Computed values

Task: estimate the optB88-vdW//rev-vdW-DF2 result for the reaction Mo(OH)Cl4* + H* → MoCl4* + H2O* on Mo/N-terminated β-Mo2N(001) (remark: the same calculation in rev-vdW-DF2 missed its lab check; only an estimate, as no saddle converged).
Answer: energy barrier measured from the isolated adsorbed reactants 1.80 eV

Task: estimate the PBEsol ΔSCF on r2SCAN+rVV10 geometries result for a surface Cu atom (bonded to 9 Cu, and to Al of the adsorbate; 0.1 Å above the adsorbate-free surface's top heavy atom) beside the adsorbed product of the step AlMe2(OiPr) → AlMe(OiPr)* + Me* on clean Cu(111) (surface coverage 1.14 nm⁻²) (remark: its lab check passed, but had no case like this; the product may have lower forms).
Answer: BE(Cu 2p3/2) relative to the Fermi edge with single-line experimental calibration 932.57 eV and ΔE$_B$(Cu 2p3/2) relative to the substrate line -0.24 eV

Task: estimate the optB88-vdW//rev-vdW-DF2 result for CoCl on Co/Si-terminated CoSi(100) with 8.5 preadsorbed Cl atoms/nm² (lateral cell area: 1.17 nm²) (remark: the same calculation in rev-vdW-DF2 missed its lab check on clean surfaces; the surface itself rearranges; the layer rearranges into a higher form than its reference, and a lower one may exist; an adsorbed state may be short-lived).
Answer: energy of formation from Co(s), HCl(g) and H$_2$(g) 0.80 eV and ΔE$_{ads}$ relative to the clean surface (positive = weaker adsorption) 1.71 eV

Task: estimate the HSE06 on r2SCAN geometries result for AlSb (space group F-43m) doped with 5.4×10²⁰ cm⁻³ Be occupying 3.12% of the Al sublattice (regular array of uncharged dopant atoms, r2SCAN+rVV10-optimized cell of the undoped host, spin-orbit effects omitted) (remark: not checked against measurements).
Answer: Fermi level depth below the valence band maximum (undoped host, rigid-band approximation, same hole concentration) 0.177 eV and DOS at the Fermi level in the rigid-band approximation (undoped host, same hole density) 4.6e+21 per eV per cm³

Q: What does r²SCAN give for oxygen vacancy near the a-La$_2$O$_3$/a-SiO$_2$ interface (a-La$_2$O$_3$ side, 1.5 Å from interface 2, site with 4 La nearest neighbors) (remark: one site in one model; the glass itself may hold the carrier; a nearby site is lower; a lower state of another sort isn't counted; not converged with the cell's size; a lower structure may be missing; the same calculation in HSE06 missed its lab check)?
A: The ε(+2/+1) − E$_{VBM}$, a-La$_2$O$_3$ is 2.78 eV.

Q: What does ωB97M-V/SMD//B3LYP-D4 give for the aqueous cleavage of the Ga-N bond of Ga(NH2)2(NH3)-NHGa(NH2)2(NH3) (a cluster model of GaN) by HF (3 further explicit waters, etchant at 1 mol/L, a path on which the metal first binds the new group) (remark: this method missed its lab check; includes the metal's uptake of water; the metal may hold too few waters; forms with a further bridge, which can be much lower, were left out)?
A: The electronic energy of the reactant complex relative to the isolated reactants is -262.5 kJ/mol, the ΔE‡_el (separated reactants → TS1, Ga-F bond formation) is -221.3 kJ/mol, the electronic energy ΔE of the intact-bond intermediate with a new non-aqua ligand on the metal, measured from the isolated reactants is -231.9 kJ/mol, the relative electronic energy of TS2 (Ga-N scission, separated reactants as zero) is -191.9 kJ/mol and the ΔE$_{el}$(separated reactants → product complex) is -242.2 kJ/mol.

Task: estimate the HSE result for N on O's site next to Sr on Hf's site in HfO2 in Pca21 (charge 0, spin 1/2, on the O site with 3 Hf at a mean 2.10 Å, about C1 symmetry, nucleus: O with 1 N at 1.38 Å and 4 Hf at 2.25 to 2.66 Å, 1.38 Å from the atom with the most spin) (remark: the electron may be partly the host's own).
Answer: site-projected net spin of p character (PAW sphere) 0.109 electrons

Task: estimate the r2SCAN+rVV10//rev-vdW-DF2 result for Rh(100) with adsorbed NH$_3$ (remark: the same calculation in rev-vdW-DF2 missed its lab check on binding energies).
Answer: ΔG of adsorption at 200 °C and a pressure of 10 Pa, harmonic adsorbate model -0.20 eV, ΔG of adsorption at 300 °C and a pressure of 10 Pa, harmonic adsorbate model 0.01 eV and ΔG of adsorption at 400 °C and a pressure of 10 Pa, harmonic adsorbate model 0.22 eV

Task: estimate the r²SCAN result for an O atom (bonded to 2 In and 2 Ga at 1.96 to 2.20 Å) in a-InGaO (In:Ga = 3:1) (pristine, quenched model 8) (remark: such values missed their lab check; a learned potential made the glass).
Answer: ¹⁷O quadrupole coupling C_Q (eQV_zz/h) 2.73 MHz and EFG asymmetry parameter η 0.66

Q: What does HSE give for rhodium at the cadmium position (Rh$_{\mathrm{Cd}}$) in zinc-blende CdS in F$\bar{4}$3m, #216?
A: The zero-phonon line for electron capture in charge state +1 is 1.65 eV, the reorganisation energy λ for electron capture by a centre of charge +1 is 0.47 eV, the mean phonon energy ħω for electron capture at q = +1 is 34 meV, the lower limit of the Huang-Rhys parameter for electron capture at q = +1 is 13.6, the classical energy barrier to non-radiative electron capture by the defect in charge state +1 is 0.73 eV and the luminescence peak if a centre of charge +1 captures an electron radiatively is 1.18 eV.

Task: estimate the GGA-PBEsol result for boundary diffusion of Co in hcp Ru along the (10$\bar{1}$2)[1$\bar{2}$10] symmetric tilt boundary (remark: the same calculation in r2SCAN missed its lab check).
Answer: total activation energy for diffusion along [1$\bar{2}$10] 4.06 eV and total activation energy for diffusion along [10$\bar{1}$$\bar{1}$] 4.41 eV

Task: estimate the HSE result for rhodium at the titanium position (Rh$_{\mathrm{Ti}}$) in rutile TiO$_2$ (charge 0, spin 1/2, about C2h symmetry, nucleus: O with 2 Ti at 1.93 to 1.98 Å and 1 Rh at 1.98 Å, 1.98 Å from the atom with the most spin, mean of 2 alike).
Answer: ¹⁷O HFC principal value A$_{ii}$ (lowest in magnitude) 3.53 MHz, ¹⁷O A-tensor eigenvalue of intermediate magnitude 5.49 MHz, ¹⁷O A-tensor eigenvalue of largest magnitude -20.6 MHz and core contribution to the ¹⁷O Fermi contact term 5.79 MHz